amorphous InGaZnO4 cooled from the melt at 270 K/ps, In atom (bonded to 6 O; 3.70 Å from the defect) at an O vacancy (charge +2; the missing O was bonded to 3 In and 1 Ga; nearest metals In at 2.2 Å, In at 2.3 Å, Ga at 2.3 Å, In at 2.7 Å and In at 3.4 Å) | LAK on r²SCAN geometries (remark: such values missed their lab check, which had only other elements; a learned potential made the glass; the structure isn't a minimum in HSE06; the sign means little, as η is near 1) | C_Q (e²qQ/h) of ¹¹⁵In: 281 MHz
amorphous In-Ga mixed oxide with a molar In-to-Ga ratio of 2:1, In atom (bonded to 6 O; 2.47 Å from the defect) at interstitial H (charge -1; as a hydroxyl; nearest metals In at 2.5 Å, Ga at 2.5 Å, In at 2.6 Å, In at 2.6 Å and In at 2.9 Å) | LAK on r²SCAN geometries (remark: such values missed their lab check, which had only other elements; a learned potential made the glass; it may ionize in a larger cell; metals trap two of the electrons, and in HSE06 such forms are almost never as stable as charge +1; includes a lasting rearrangement of the glass) | C_Q (e²qQ/h) of ¹¹⁵In: 241 MHz
amorphous In-Ga-Zn oxide (In:Ga:Zn = 10:1:1), In atom (bonded to 5 O; 3.65 Å from the defect) at an O vacancy holding one H (charge +1; as H on metal; the missing O was bonded to 3 In; nearest metals In at 2.0 Å, In at 2.3 Å, In at 2.4 Å, In at 3.1 Å and In at 3.6 Å) | LAK on r²SCAN geometries (remark: such values missed their lab check, which had only other elements; a learned potential made the glass) | C_Q (e²qQ/h) of ¹¹⁵In: -127 MHz
amorphous In-Ga mixed oxide with a molar In-to-Ga ratio of 3:1, In atom (bonded to 5 O; 3.85 Å from the defect) at an O vacancy holding one H (charge -1; as H on metal; the missing O was bonded to 4 In; nearest metals Ga at 1.6 Å, In at 2.2 Å, In at 2.3 Å, In at 2.6 Å and In at 3.7 Å) | LAK on r²SCAN geometries (remark: such values missed their lab check, which had only other elements; a learned potential made the glass; it may ionize in a larger cell; metals trap two of the electrons, and in HSE06 such forms are almost never as stable as charge +1; the sign means little, as η is near 1) | C_Q (e²qQ/h) of ¹¹⁵In: -230 MHz
amorphous indium gallium zinc oxide with an atomic ratio of In:Ga:Zn = 2:1:1, In atom (bonded to 5 O at 2.07 to 2.21 Å), quenched, defect-free, sample ID 2 | HSE06 on r²SCAN geometries (remark: such values missed their lab check, which had only other elements; a learned potential made the glass) | C_Q (e²qQ/h) of ¹¹⁵In: -214 MHz
amorphous indium gallium zinc oxide with an atomic ratio of In:Ga:Zn = 5:1:3, In atom (with a share of the trapped electrons; neighbours O at 2.10, 2.23 and 2.26 Å; nearest metal Zn at 2.55 Å; 2.17 Å from the defect) at an O vacancy holding one H (charge -1; as H on metal; the missing O was bonded to 2 In, 1 Ga and 1 Zn; nearest metals Ga at 2.0 Å, In at 2.2 Å, In at 2.2 Å, Zn at 2.3 Å and In at 3.4 Å) | HSE06 on r²SCAN geometries (remark: such values missed their lab check, which had only other elements; a learned potential made the glass; it may ionize in a larger cell; metals trap two of the electrons, and in HSE06 such forms are almost never as stable as charge +1) | C_Q (e²qQ/h) of ¹¹⁵In: -443 MHz | EFG asymmetry parameter η: 0.41
amorphous In-Zn oxide (In:Zn = 2:1), In atom (bonded to 6 O at 2.11 to 2.31 Å), defect-free, quenched sample 1 | HSE06 on r²SCAN geometries (remark: such values missed their lab check, which had only other elements; a learned potential made the glass) | C_Q (e²qQ/h) of ¹¹⁵In: 245 MHz
amorphous indium gallium zinc oxide with an atomic ratio of In:Ga:Zn = 2:2:1, In atom (bonded to 6 O at 2.07 to 2.57 Å), quenched, defect-free, sample ID 1 | HSE06 on r²SCAN geometries (remark: such values missed their lab check, which had only other elements; a learned potential made the glass) | C_Q (e²qQ/h) of ¹¹⁵In: 219 MHz
amorphous In-Zn mixed oxide with a molar In-to-Zn ratio of 5:1, In atom (bonded to 5 O; 2.44 Å from the defect) at interstitial H (charge +1; as a hydroxyl; nearest metals In at 2.4 Å, In at 2.5 Å, In at 2.6 Å, In at 2.8 Å and In at 3.3 Å) | r2SCAN meta-GGA (remark: such values missed their lab check, which had only other elements; a learned potential made the glass) | C_Q (e²qQ/h) of ¹¹⁵In: 170 MHz | EFG asymmetry parameter η: 0.89
amorphous In2O3, In atom (bonded to 7 O; to 6 O without the defect; 3.34 Å from the defect) at an O vacancy holding two H (charge 0; as two H on metals; the missing O was bonded to 4 In; nearest metals In at 2.1 Å, In at 2.4 Å, In at 2.7 Å, In at 2.8 Å and In at 3.5 Å) | HSE06 on r²SCAN geometries (remark: such values missed their lab check, which had only other elements; a learned potential made the glass; includes a lasting rearrangement of the glass) | C_Q (e²qQ/h) of ¹¹⁵In: -245 MHz
amorphous indium gallium zinc oxide with an atomic ratio of In:Ga:Zn = 4:2:3, In atom (bonded to 6 O at 2.13 to 2.30 Å), quenched, defect-free, sample ID 4 | HSE06 on r²SCAN geometries (remark: such values missed their lab check, which had only other elements; a learned potential made the glass) | C_Q (e²qQ/h) of ¹¹⁵In: -199 MHz
amorphous indium gallium zinc oxide with an atomic ratio of In:Ga:Zn = 2:3:1, In atom (bonded to 6 O; 2.73 Å from the defect) at interstitial H (charge +1; as a hydroxyl; nearest metals Ga at 2.4 Å, Ga at 2.7 Å, In at 2.7 Å, Zn at 2.8 Å and Ga at 2.9 Å) | LAK on r²SCAN geometries (remark: such values missed their lab check, which had only other elements; a learned potential made the glass) | C_Q (e²qQ/h) of ¹¹⁵In: 150 MHz
amorphous In-Ga-Zn oxide (In:Ga:Zn = 1:2:1), In atom (bonded to 6 O; 3.52 Å from the defect) at an O vacancy holding one H (charge -1; as H on metal; the missing O was bonded to 1 In, 1 Ga and 1 Zn; nearest metals In at 2.0 Å, Zn at 2.1 Å, Ga at 2.6 Å, Ga at 3.2 Å and Zn at 3.5 Å) | LAK on r²SCAN geometries (remark: such values missed their lab check, which had only other elements; a learned potential made the glass; metals trap two of the electrons, and in HSE06 such forms are almost never as stable as charge +1; includes a lasting rearrangement of the glass; the sign means little, as η is near 1) | C_Q (e²qQ/h) of ¹¹⁵In: -138 MHz
amorphous In-Zn mixed oxide with a molar In-to-Zn ratio of 1:3, In atom (bonded to 6 O; 3.77 Å from the defect) at an O vacancy (charge 0; the missing O was bonded to 1 In and 3 Zn; nearest metals Zn at 1.7 Å, In at 1.9 Å, Zn at 2.1 Å, Zn at 2.4 Å and Zn at 3.2 Å) | LAK on r²SCAN geometries (remark: such values missed their lab check, which had only other elements; a learned potential made the glass; it may ionize in a larger cell) | C_Q (e²qQ/h) of ¹¹⁵In: -116 MHz
amorphous indium gallium zinc oxide with an atomic ratio of In:Ga:Zn = 3:1:2, In atom (bonded to 5 O; 2.65 Å from the defect) at interstitial H (charge -1; as a hydroxyl; nearest metals In at 2.6 Å, In at 2.7 Å, In at 3.0 Å, In at 3.0 Å and In at 3.1 Å) | LAK on r²SCAN geometries (remark: such values missed their lab check, which had only other elements; a learned potential made the glass; the structure isn't a minimum in HSE06; it may ionize in a larger cell; metals trap two of the electrons, and in HSE06 such forms are almost never as stable as charge +1; includes a lasting rearrangement of the glass) | C_Q (e²qQ/h) of ¹¹⁵In: 195 MHz
amorphous indium gallium zinc oxide with an atomic ratio of In:Ga:Zn = 2:1:2, In atom (bonded to 6 O; 2.66 Å from the defect) at interstitial H (charge +1; as a hydroxyl; nearest metals Ga at 2.4 Å, In at 2.4 Å, In at 2.7 Å, Zn at 2.8 Å and Zn at 3.0 Å) | LAK on r²SCAN geometries (remark: such values missed their lab check, which had only other elements; a learned potential made the glass; the sign means little, as η is near 1) | C_Q (e²qQ/h) of ¹¹⁵In: -137 MHz
amorphous In-Ga mixed oxide with a molar In-to-Ga ratio of 1:1, In atom (bonded to 6 O; 3.69 Å from the defect) at interstitial H (charge +1; as a hydroxyl; nearest metals In at 2.6 Å, Ga at 2.8 Å, In at 2.8 Å, Ga at 3.0 Å and Ga at 3.0 Å) | r2SCAN meta-GGA (remark: such values missed their lab check, which had only other elements; a learned potential made the glass) | C_Q (e²qQ/h) of ¹¹⁵In: -218 MHz | EFG asymmetry parameter η: 0.89
amorphous indium gallium zinc oxide with an atomic ratio of In:Ga:Zn = 1:1:2, In atom (bonded to 5 O; 3.16 Å from the defect) at interstitial H (charge -1; as H on metal; nearest metals Zn at 1.7 Å, In at 2.1 Å, Zn at 2.3 Å, Ga at 2.6 Å and In at 3.2 Å) | LAK on r²SCAN geometries (remark: such values missed their lab check, which had only other elements; a learned potential made the glass; usually not the lowest form at this charge) | C_Q (e²qQ/h) of ¹¹⁵In: -164 MHz
amorphous In-Zn mixed oxide with a molar In-to-Zn ratio of 1:1, In atom (bonded to 6 O; 2.91 Å from the defect) at interstitial H (charge +1; as a hydroxyl; nearest metals In at 2.3 Å, Zn at 2.5 Å, In at 2.6 Å, In at 2.6 Å and In at 2.9 Å) | LAK on r²SCAN geometries (remark: such values missed their lab check, which had only other elements; a learned potential made the glass) | C_Q (e²qQ/h) of ¹¹⁵In: 190 MHz
amorphous indium gallium zinc oxide with an atomic ratio of In:Ga:Zn = 5:1:6, In atom (bonded to 5 O; 3.97 Å from the defect) at an O vacancy holding one H (charge -1; as H on metal; the missing O was bonded to 1 In, 1 Ga and 2 Zn; nearest metals Zn at 1.9 Å, Ga at 1.9 Å, In at 2.2 Å, Zn at 2.3 Å and Zn at 3.4 Å) | r2SCAN meta-GGA (remark: such values missed their lab check, which had only other elements; a learned potential made the glass; it may ionize in a larger cell; metals trap two of the electrons, and in HSE06 such forms are almost never as stable as charge +1; the sign means little, as η is near 1) | C_Q (e²qQ/h) of ¹¹⁵In: 144 MHz | EFG asymmetry parameter η: 1
amorphous indium gallium zinc oxide with an atomic ratio of In:Ga:Zn = 4:1:1, In atom (bonded to 5 O; to 6 O without the defect; 3.97 Å from the defect) (the higher in coupling of 2 such) at an O vacancy (charge +2; the missing O was bonded to 2 In and 2 Ga; nearest metals Ga at 2.2 Å, In at 2.3 Å, In at 2.5 Å, Ga at 2.8 Å and Zn at 3.3 Å) | HSE06 on r²SCAN geometries (remark: such values missed their lab check, which had only other elements; a learned potential made the glass; includes a lasting rearrangement of the glass) | C_Q (e²qQ/h) of ¹¹⁵In: 219 MHz
amorphous indium gallium zinc oxide with an atomic ratio of In:Ga:Zn = 3:1:1, In atom (bonded to 6 O at 2.16 to 2.35 Å), quenched, defect-free, sample ID 2 | LAK on r²SCAN geometries (remark: such values missed their lab check, which had only other elements; a learned potential made the glass; the sign means little, as η is near 1) | C_Q (e²qQ/h) of ¹¹⁵In: -173 MHz
amorphous In-Ga-Zn oxide (In:Ga:Zn = 1:1:4), In atom (bonded to 5 O at 2.05 to 2.15 Å), defect-free, quenched sample 1 | LAK on r²SCAN geometries (remark: such values missed their lab check, which had only other elements; a learned potential made the glass) | C_Q (e²qQ/h) of ¹¹⁵In: 206 MHz